splitting of Ti(CH3)Cl* into TiCl* and CH3* on the Al3Ti(110) surface with aluminum as the outermost layer / RPBE//rev-vdW-DF2 / activation barrier relative to the adsorbed reactant 0.62 eV
CH3C* dissociation to CH2C* + H* on Ni-terminated δ-Ni2Si(100) (cell axes ordered b < a < c) / RPBE//rev-vdW-DF2 / activation barrier relative to the adsorbed reactant 0.50 eV
Al(CH3)ClI(ads) → Al(CH3)Cl(ads) + I(ads) on Al-terminated θ-phase CuAl2(001) / optB88-vdW//rev-vdW-DF2 (remark: the same calculation in rev-vdW-DF2 missed its lab check) / activation barrier relative to the adsorbed reactant 0.20 eV / apparent activation energy relative to the gas-phase reactant -1.71 eV
splitting of CHOH* into CH* + OH* on the mixed aluminum/cobalt-terminated CoAl(110) surface / rev-vdW-DF2 (remark: this method missed its lab check) / activation barrier relative to the adsorbed reactant 0.03 eV
*CH2NH → *CH2N + *H on t-WSi2(112) (tetragonal phase, Si-terminated) / r²SCAN+rVV10//rev-vdW-DF2 (remark: the same calculation in rev-vdW-DF2 missed its lab check) / activation barrier relative to the adsorbed reactant 1.36 eV / apparent activation energy relative to the gas-phase reactant -0.72 eV
the reaction COOH* → COH* + O* on Co(0001) / optB88-vdW//rev-vdW-DF2 (remark: the same calculation in rev-vdW-DF2 missed its lab check) / activation barrier relative to the adsorbed reactant 0.91 eV
reaction Ti(CH3CH(CH3)OH)(CH3CH(CH3)O)(NH)* → Ti(CH3CH(CH3)O)(NH)* + CH3CH(CH3)OH* on N/Ti-terminated TiN(100) / optB88-vdW//rev-vdW-DF2 (remark: the same calculation in rev-vdW-DF2 missed its lab check) / activation barrier relative to the adsorbed reactant 0.27 eV
breakdown of CHNC already adsorbed on ruthenium (0001) into CH* and CN* / r²SCAN+rVV10//rev-vdW-DF2 (remark: the same calculation in rev-vdW-DF2 missed its lab check) / activation barrier relative to the adsorbed reactant 0.51 eV
breakdown of SiI2CH3 already adsorbed on molybdenum (110) into CH3* and SiI2* / rev-vdW-DF2 (remark: this method missed its lab check; a reactant or product has no intact minimum; further bonds break past the saddle) / activation barrier relative to the adsorbed reactant 0.94 eV
*Mo(OH)Cl4 → *MoOCl4 + *H on t-MoSi2(112) (tetragonal phase, Si-terminated) / optB88-vdW//rev-vdW-DF2 (remark: the same calculation in rev-vdW-DF2 missed its lab check) / activation barrier relative to the adsorbed reactant 1.19 eV
decomposition of adsorbed CH2CH to adsorbed CH2 and CH over the Mo/N-terminated (001) surface of β-Mo2N / optB88-vdW//rev-vdW-DF2 (remark: the same calculation in rev-vdW-DF2 missed its lab check) / activation barrier relative to the adsorbed reactant 0.74 eV
elementary step cyclo[C(CH2CH3)(SiH3)CHCHCHCH]* → C5H4Et* + SiH3* on the silicon-terminated CoSi2(111) surface / rev-vdW-DF2 (remark: this method missed its lab check) / activation barrier relative to the adsorbed reactant 0.72 eV / apparent activation energy relative to the gas-phase reactant 0.12 eV